Simulation summary

Calculations on a Te-for-Hf substitution in monoclinic hafnium trisulfide (space group P21/m, No. 11) (1 out of 8) with HSE06+D3 yield a length of lattice vector a of 5.103 angstrom, a unit cell dimension b of 3.630 angstrom, a c lattice constant of 9.168 angstrom, a doped-site bond distance d_avg, averaged over the 8 nearest neighbours of 2.757 angstrom and a relative change in volume per atom of 2.509 %.
With r²SCAN, we obtain for orthorhombic Ba2HfOS3 (space group Immm, No. 71) a length of lattice vector a of 4.142 angstrom, a unit cell dimension b of 5.037 angstrom and a c lattice constant of 16.27 angstrom.
Calculations on NaCl-type lithium iodide with HSE06 yield a length of lattice vector a of 5.984 angstrom, a density of 4.149 g/cc, a mean NN distance of 2.992 angstrom and a shortest nearest-neighbor distance of 2.992 angstrom. Experiment gives it a = 6.04 Å and a density of 4.061 g/cm³ (NaCl structure, 298 K, X-ray density, X-ray diffraction).
With r²SCAN, we obtain for an Al-for-Ge substitution in trigonal InGeO3 (space group P-31m, No. 162) (1 out of 6) a length of lattice vector a of 5.341 angstrom, a c lattice constant of 5.956 angstrom, a doped-site bond distance d_avg, averaged over the 3 nearest neighbours of 1.738 angstrom and a relative change in volume per atom of 0.432 %.
Calculations on Al substituting for B (site 1 of 3) in YB4 (space group P4/mbm) (1 in 32) with r²SCAN yield a length of lattice vector a of 7.153 angstrom, a c lattice constant of 4.127 angstrom, a doped-site bond distance d_avg, averaged over the 5 nearest neighbours of 1.956 angstrom and a relative change in volume per atom of 4.178 %.
With HSE06, we obtain for Ga2AlAs3 (space group P31m) a length of lattice vector a of 6.942 angstrom, a c lattice constant of 6.597 angstrom, a density of 4.719 g/cc, a mean NN distance of 2.457 angstrom and a shortest nearest-neighbor distance of 2.455 angstrom.
With r²SCAN, we obtain for hexagonal CoPd2Ni (space group P-6m2, No. 187) a length of lattice vector a of 2.675 angstrom and a c lattice constant of 8.484 angstrom.
With PBEsol, we obtain for an As-for-Se substitution in tetragonal NpOSe (space group P4/nmm, No. 129) (1 out of 8) a length of lattice vector a of 3.807 angstrom, a c lattice constant of 6.884 angstrom, a doped-site bond distance d_avg, averaged over the 13 nearest neighbours of 3.123 angstrom and a relative change in volume per atom of -0.467 %.
Calculations on an Al-for-Ti substitution in hexagonal Ti3Se4 (space group P63/m, No. 176) (1 out of 12) with r²SCAN yield a length of lattice vector a of 9.868 angstrom, a c lattice constant of 3.618 angstrom, a doped-site bond distance d_avg, averaged over the 6 nearest neighbours of 2.576 angstrom and a relative change in volume per atom of 0.617 %.
Calculations on Ga4AlSb5 (space group I-4m2) with r²SCAN yield a length of lattice vector a of 4.349 angstrom and a c lattice constant of 30.63 angstrom.
Calculations on KRuO3 (space group R-3) with r²SCAN yield a length of lattice vector a of 5.363 angstrom and a c lattice constant of 17.26 angstrom.
Calculations on a Se-for-S substitution (site 4 of 8) in triclinic Ta2WSnS8 (space group P1, No. 1) (1 out of 16) with rVV10 yield a length of lattice vector a of 3.414 angstrom, a unit cell dimension b of 6.008 angstrom, a c lattice constant of 12.63 angstrom, a doped-site bond distance d_avg, averaged over the 3 nearest neighbours of 2.672 angstrom and a relative change in volume per atom of 0.706 %.
Calculations on Eu substituting for Sr in SrSi2 (space group R-3m) (1 in 8) with PBEsol yield a length of lattice vector a of 3.930 angstrom, a c lattice constant of 31.23 angstrom, a doped-site bond distance d_avg, averaged over the 7 nearest neighbours of 3.131 angstrom and a relative change in volume per atom of -1.101 %.
Calculations on 2H-niobium disulphide (space group P63/mmc, No. 194) with r²SCAN+D3(BJ) yield a length of lattice vector a of 3.330 angstrom and a c lattice constant of 11.93 angstrom. Measurements on it find a = 3.31, c = 11.89 Å (2H).
Calculations on an In-for-Si substitution in hexagonal Mn2Ni3Si (space group P63/mmc, No. 194) (1 out of 6) with PBEsol yield a length of lattice vector a of 4.716 angstrom, a c lattice constant of 7.382 angstrom, a doped-site bond distance d_avg, averaged over the 6 nearest neighbours of 2.476 angstrom and a relative change in volume per atom of 2.510 %.
With PBEsol, we obtain for cubic CuTeSe (space group P213, No. 198) a length of lattice vector a of 6.280 angstrom, a density of 7.242 g/cc, a mean NN distance of 2.567 angstrom and a shortest nearest-neighbor distance of 2.554 angstrom.
Calculations on a Li-for-Cu substitution (site 2 of 3) in orthorhombic AuCu2Sn (space group Amm2, No. 38) (x_Li = 12.5%) with r²SCAN yield a length of lattice vector a of 4.356 angstrom, a unit cell dimension b of 5.910 angstrom, a c lattice constant of 9.976 angstrom, a doped-site bond distance d_avg, averaged over the 12 nearest neighbours of 2.799 angstrom and a relative change in volume per atom of 0.073 %.
Calculations on a La-for-Sr substitution in cubic Sr2TiAlO6 (space group Fm-3m, No. 225) (1 out of 8) with r²SCAN yield a length of lattice vector a of 7.701 angstrom, a doped-site bond distance d_avg, averaged over the 12 nearest neighbours of 2.686 angstrom and a relative change in volume per atom of -0.094 %.
With r²SCAN, we obtain for hexagonal Mn10Ge3Si3 (space group P-62m, No. 189) a length of lattice vector a of 7.062 angstrom and a c lattice constant of 4.911 angstrom.
With r²SCAN, we obtain for As substituting for Co in Ta2Co (space group I4/mcm) (1 in 8) a length of lattice vector a of 6.114 angstrom, a c lattice constant of 4.977 angstrom, a doped-site bond distance d_avg, averaged over the 10 nearest neighbours of 2.645 angstrom and a relative change in volume per atom of 1.380 %.
Calculations on a Ba-for-Rb substitution (site 2 of 2) in rhombohedral CsRb4I5 (space group R-3m, No. 166) (1 out of 12) with r²SCAN yield a length of lattice vector a of 5.245 angstrom, a c lattice constant of 65.12 angstrom, a doped-site bond distance d_avg, averaged over the 6 nearest neighbours of 3.585 angstrom and a relative change in volume per atom of -0.342 %.
Calculations on Mg3MoN4 (space group C2/m) with r²SCAN yield a length of lattice vector a of 9.078 angstrom, a unit cell dimension b of 7.122 angstrom and a c lattice constant of 6.026 angstrom.
With r²SCAN+D3(BJ), we obtain for P substituting for Te in skippenite (Bi2Se2Te) (space group R-3m) (1 in 7) a length of lattice vector a of 4.211 angstrom, a c lattice constant of 29.50 angstrom, a doped-site bond distance d_avg, averaged over the 6 nearest neighbours of 2.994 angstrom and a relative change in volume per atom of -2.645 %.
Calculations on orthorhombic HfZrGe2 (space group Pmc21, No. 26) with r²SCAN yield a length of lattice vector a of 3.917 angstrom, a unit cell dimension b of 5.367 angstrom, a c lattice constant of 7.031 angstrom, a density of 9.323 g/cc, a mean NN distance of 2.691 angstrom and a shortest nearest-neighbor distance of 2.657 angstrom.